Crystal & Symmetry & Theory & Formation enthalpy [eV/atom] \\
\hline
Zr$_{4}$Si$_{2}$CN & P$\bar{3}$m1 & optB86b-vdW & -1.07 \\